First-principles data

- Ca$_4$TeSIBr [P2/m]: PBEsol+D3(BJ) theoretical energy band gap 0.00 eV
- CrMo$_2$VO$_6$ [R3], at 8 GPa: HSE06 theoretical energy band gap 0.00 eV
- titanium disulfide (TiS$_2$) [P4$_2$/mnm], at 6 GPa: r2SCAN lattice constant a 5.749 Å, lattice constant c 3.361 Å, D$_{calc}$ 3.348 g/cm^3, ⟨d$_{NN}$⟩ 2.340 Å, distance from sulfur to the closest atom in its first coordination shell 2.340 Å, distance from sulfur to the furthest atom in its first coordination sphere 2.437 Å; vs measured: TiS2 (C6, P-3m1) at ambient pressure: density 3.27 g/cm³
- delafossite CuYO$_2$ [R$\bar{3}$m], -2% biaxial strain in the (11-20) plane: DD-RSH-CAM+SOC theoretical smallest valence-to-conduction band gap at the same k-point 4.942 eV
- Rb2GaH5 [I4mm], on the lattice of Rb2AuH5: HSE06 theoretical smallest valence-to-conduction band gap at the same k-point 2.150 eV
- InPdCu [C2/m], on the lattice of PtPdIn: r2SCAN ⟨d$_{NN}$⟩ 2.761 Å, mean distance d$_{avg}$ of the 12 nearest atoms from the Cu site 2.860 Å
- EuLaPo$_2$ [P4/mmm]: HSEsol DOS near E$_F$ (about ±0.2 eV) 0.324 states/eV per atom, degree of spin polarisation around E$_F$ 3.14 %, shear modulus (VRH average) 24.21 GPa, isotropic Young's modulus in the Voigt–Reuss–Hill (VRH) scheme 61.78 GPa, elastic stiffness constant C$_{11}$ 77.25 GPa, elastic stiffness constant C$_{12}$ 52.21 GPa
- SnHgCuLiS$_4$ [I$\bar{4}$]: MACE-MPA-0 (machine-learned potential) elastic stiffness constant C$_{44}$ 26.50 GPa, Hill-averaged Poisson ratio 0.316, polycrystalline P-wave velocity 3.787 km s⁻¹, transverse acoustic velocity v$_T$ in polycrystalline form 1.962 km s⁻¹, Debye temperature from elastic constants 230.9 K
- In$_3$Ag$_4$Cu [P$\bar{6}$m2]: AM05 (remark: doubtful) DOS near E$_F$ (about ±0.2 eV) 0.380 states/eV per atom
- Al5N2As3 [R3m]: HSE03 theoretical energy band gap 0.00 eV
- Ir$_4$YMg [F$\bar{4}$3m]: LDA DOS near E$_F$ (about ±0.2 eV) 0.914 states/eV per atom
- BiInO$_4$ [Cmcm]: BEEF-vdW E$_{form}$ -1.00 eV/atom
- ZrNi6Al [P4/mmm], -3% biaxial strain in the (110) plane: MACE-MPA-0 (machine-learned potential) (remark: without LO-TO splitting) ω$_{max}$(Γ) 324 cm⁻¹
- ordered MgSiP$_{0.5}$Sb$_{0.5}$As [C2]: PBEsol volume 24.0 Å^3/atom
- mercury(II) molybdate (HgMoO$_4$) [C2/c], +2.4% biaxial strain in the (100) plane: PBEsol energy relative to the unstrained structure 3.692 meV per atom, average in-plane normal stress (+ tensile, − compressive) 1.732 GPa
- Tl$_2$H$_2$I$_3$Br [Fmm2]: r2SCAN direction-averaged optical dielectric constant 4.768, n$_∞$ (orientational average) 2.183
- V$_2$CGe [R$\bar{3}$m]: optB86b-vdW DOS near E$_F$ (about ±0.2 eV) 0.962 states/eV per atom, mean Fermi speed 3.190 10⁵ m/s
- KBSiS$_4$ [I$\bar{4}$]: r2SCAN D$_{calc}$ 2.193 g/cm^3, ⟨d$_{NN}$⟩ 2.131 Å, lattice constant a 6.244 Å, lattice constant c 8.010 Å, mean distance d$_{avg}$ of the 4 nearest atoms from the K site 2.941 Å
- AgKO$_2$ [C2/c], +0.5% biaxial strain in the (001) plane: PBEsol energy relative to the unstrained structure 0.142 meV per atom, average in-plane normal stress (+ tensile, − compressive) 0.233 GPa
- V$_6$N [P$\bar{3}$1m], on the lattice of Ti6N: r2SCAN ⟨d$_{NN}$⟩ 2.019 Å, average distance from the V site to its first coordination shell 2.019 Å
- CoRuHfSi [F$\bar{4}$3m]: HSEsol net magnetic moment μ 0.25 μB per atom
- Ti$_2$Ta$_2$CN [P$\bar{3}$m1]: PBEsol (remark: without LO-TO splitting) ω$_{max}$(Γ) 683 cm⁻¹
- B3 zinc oxide, -2.4% uniaxial strain along [001]: PBEsol0 theoretical smallest valence-to-conduction band gap at the same k-point 3.020 eV, energy relative to the unstrained structure 1.216 meV per atom, axial stress under uniaxial loading (tensile positive) -1.337 GPa; vs measured: unstrained ZnO (zinc blende, F-43m): band gap 3.27 eV
- In2Ga2As3P [C2]: LDA excess enthalpy over a mechanical mixture of I$\bar{4}$2d InGaP$_2$ and I$\bar{4}$2d InGaAs$_2$ 2.654 meV per atom